formula & space group & system & theory & remark & result \\
\hline
Pt3Si & Pnma & r2SCAN structure, axes c < a < b & r²SCAN with spin–orbit coupling + Boltzmann transport with a constant mean free path & the same calculation in r2SCAN missed its lab check; a component's sign depends on the scattering that is assumed & normal Hall coefficient at 295 K (low field along a, negative for n-type conduction) 4.66 ×10⁻¹⁰ m³/C; ordinary R$_{H}$ (B ∥ b, B → 0, 295 K) 2.08 ×10⁻¹⁰ m³/C; ordinary Hall coefficient R$_{0}$ in the low-field limit (T = 295 K, H ∥ c, negative for electrons) 6.26 ×10⁻¹⁰ m³/C; orientationally averaged weak-field ordinary Hall coefficient at 295 K 4.33 ×10⁻¹⁰ m³/C \\
Ti2Be17 & R-3m & r2SCAN structure & PBEsol + Boltzmann transport with a constant mean free path & the same calculation in r2SCAN missed its lab check & normal Hall coefficient at 295 K (low field along a, negative for n-type conduction) 3.23 ×10⁻¹⁰ m³/C; ordinary Hall coefficient R$_{0}$ in the low-field limit (T = 295 K, H ∥ c, negative for electrons) 1.47 ×10⁻¹⁰ m³/C; orientationally averaged weak-field ordinary Hall coefficient at 295 K 2.64 ×10⁻¹⁰ m³/C \\
filled beta-Mn-type Mo$_{3}$Pt$_{2}$N & - & r2SCAN structure & r²SCAN with spin–orbit coupling + Boltzmann transport with a constant mean free path & the same calculation in r2SCAN missed its lab check & low-field ordinary Hall constant at 295 K (positive if hole-like) -4.78 ×10⁻¹⁰ m³/C \\
NaGe$_{6}$As$_{6}$ & C2/m, monoclinic & r2SCAN structure, axes b < c < a & r²SCAN + Boltzmann transport with a constant relaxation time & this method missed its lab check on Hall coefficients for a constant mean free path; a component's sign depends on the scattering that is assumed; so anisotropic that a polycrystal's value can lie far from the mean & orientationally averaged weak-field ordinary Hall coefficient at 295 K -8.46 ×10⁻¹⁰ m³/C \\
argentic oxide & P4$_{2}$/mmc, tetragonal & r2SCAN structure & r²SCAN + Boltzmann transport with a constant mean free path & this method missed its lab check; the bands' parts of the mean Hall coefficient nearly cancel, so unequal scattering could change even its sign & normal Hall coefficient at 295 K (low field along a, negative for n-type conduction) -2.04 ×10⁻¹⁰ m³/C; ordinary Hall coefficient R$_{0}$ in the low-field limit (T = 295 K, H ∥ c, negative for electrons) 1.30 ×10⁻¹⁰ m³/C; orientationally averaged weak-field ordinary Hall coefficient at 295 K -0.926 ×10⁻¹⁰ m³/C \\
Na3Cu4S4 & Pbam & r2SCAN structure, axes c < a < b & LAK + Boltzmann transport with a constant relaxation time & the same calculation in r2SCAN missed its lab check on Hall coefficients for a constant mean free path; the mean Hall coefficient's sign depends on the scattering that is assumed; so anisotropic that a polycrystal's value can lie far from the mean; numerically unsure, as it hardly conducts in one direction & normal Hall coefficient at 295 K (low field along a, negative for n-type conduction) -0.154 ×10⁻¹⁰ m³/C; ordinary R$_{H}$ (B ∥ b, B → 0, 295 K) -4.61 ×10⁻¹⁰ m³/C; ordinary Hall coefficient R$_{0}$ in the low-field limit (T = 295 K, H ∥ c, negative for electrons) 51.8 ×10⁻¹⁰ m³/C; orientationally averaged weak-field ordinary Hall coefficient at 295 K 15.7 ×10⁻¹⁰ m³/C \\
HfRh3 & Pm-3m & r2SCAN structure & r²SCAN + Boltzmann transport with a constant mean free path & this method missed its lab check & low-field ordinary Hall constant at 295 K (positive if hole-like) 1.37 ×10⁻¹⁰ m³/C \\
intermetallic YRe$_{2}$ & P6$_{3}$/mmc, hexagonal & r2SCAN structure & PBEsol + Boltzmann transport with a constant mean free path & the same calculation in r2SCAN missed its lab check; the mean Hall coefficient's sign depends on the scattering that is assumed & normal Hall coefficient at 295 K (low field along a, negative for n-type conduction) -2.26 ×10⁻¹⁰ m³/C; ordinary Hall coefficient R$_{0}$ in the low-field limit (T = 295 K, H ∥ c, negative for electrons) 0.366 ×10⁻¹⁰ m³/C; orientationally averaged weak-field ordinary Hall coefficient at 295 K -1.38 ×10⁻¹⁰ m³/C \\
Sc$_{5}$Si$_{3}$ (scandium silicide) & P6$_{3}$/mcm, hexagonal & r2SCAN structure & PBEsol + Boltzmann transport with a constant mean free path & the same calculation in r2SCAN missed its lab check & normal Hall coefficient at 295 K (low field along a, negative for n-type conduction) -4.05 ×10⁻¹⁰ m³/C; ordinary Hall coefficient R$_{0}$ in the low-field limit (T = 295 K, H ∥ c, negative for electrons) -9.38 ×10⁻¹⁰ m³/C; orientationally averaged weak-field ordinary Hall coefficient at 295 K -5.83 ×10⁻¹⁰ m³/C \\
Ru$_{2}$Si (ruthenium silicide) & Pnma, orthorhombic & r2SCAN structure, axes b < a < c & r²SCAN + Boltzmann transport with a constant relaxation time & this method missed its lab check on Hall coefficients for a constant mean free path; a component's sign depends on the scattering that is assumed & normal Hall coefficient at 295 K (low field along a, negative for n-type conduction) 3.40 ×10⁻¹⁰ m³/C; ordinary R$_{H}$ (B ∥ b, B → 0, 295 K) 1.16 ×10⁻¹⁰ m³/C; ordinary Hall coefficient R$_{0}$ in the low-field limit (T = 295 K, H ∥ c, negative for electrons) 0.559 ×10⁻¹⁰ m³/C; orientationally averaged weak-field ordinary Hall coefficient at 295 K 1.71 ×10⁻¹⁰ m³/C \\
copper germanium sulphide & Imm2, orthorhombic & r2SCAN structure, axes a < c < b & PBEsol + Boltzmann transport with a constant mean free path & the same calculation in r2SCAN missed its lab check; its Fermi surface is small, so slight doping could change this greatly; it has a gap, or nearly one, in some functional, so may be no metal; a component's sign depends on the scattering that is assumed; so anisotropic that a polycrystal's value can lie far from the mean & normal Hall coefficient at 295 K (low field along a, negative for n-type conduction) -243 ×10⁻¹⁰ m³/C; ordinary R$_{H}$ (B ∥ b, B → 0, 295 K) 136 ×10⁻¹⁰ m³/C; ordinary Hall coefficient R$_{0}$ in the low-field limit (T = 295 K, H ∥ c, negative for electrons) -170 ×10⁻¹⁰ m³/C; orientationally averaged weak-field ordinary Hall coefficient at 295 K -92.6 ×10⁻¹⁰ m³/C \\
LiPdAl2 & Fm-3m & r2SCAN structure & HSE06 + Boltzmann transport with a constant mean free path & the same calculation in r2SCAN missed its lab check & low-field ordinary Hall constant at 295 K (positive if hole-like) 2.31 ×10⁻¹⁰ m³/C \\